CdI2-type HfS2 by r²SCAN+D4 => magnetic moment 0.00 μB/atom